Calculated properties

Calculations on SnZr3STe7 (P3m1) (ε_biax = -1.2% in the (0001) plane) with r2SCAN+rVV10 yield a volume of 30.0 Å³ per atom.
With GGA-PBEsol, we obtain for Co2Ni3Ag (P4/mmm) a magnetic moment of 0.87 μB per atom.